DFT-r2SCAN run on β-Ga2O3 (C2/m), Ca on Ga's site next to a vacancy of O, charge +1, on the Ga site with 4 O at 1.84 to 1.87 Å, the O site with 3 Ga at 1.84 to 1.94 Å and the Ga site with 6 O at 1.94 to 2.07 Å, atom: Ca with 5 O at 2.15 to 2.40 Å, part of the defect finished: net Bader charge on Ca in the ground state = 1.58 e
DFT-r2SCAN run on CaF2 (Fm-3m), Na on Ca's site next to O on F's site, charge +2 (remark: HSE06 may give another structure) finished: atoms-in-molecules (AIM) charge of one calcium atom 3.5 Å from the defect's center = 1.69 e, average partial charge from Bader analysis of 2 fluorine atoms 3.6 Å away from the defect center = -0.85 e, atoms-in-molecules (AIM) charge of one calcium atom 4.0 Å from the defect's center = 1.68 e, average partial charge from Bader analysis of 2 fluorine atoms 4.0 Å away from the defect center = -0.84 e, atoms-in-molecules (AIM) charge of one fluorine atom 4.1 Å from the defect's center = -0.84 e